Calculated properties

cubic VInF$_6$ in Fm-3m
functional: r2SCAN+U
effective density of valence states at 300 K: 9.3e+20 per cm³
distance to the next valence band of its spin: 0.00 eV

monoclinic IrCo$_2$Sr$_3$O$_9$ in C2
functional: DFT-HSE06
sizes of the largest moments within atomic spheres (Co): 2.91 μB
sizes of the largest moments within atomic spheres (Ir): 1.25 μB
sizes of the largest moments within atomic spheres (O): 0.23 μB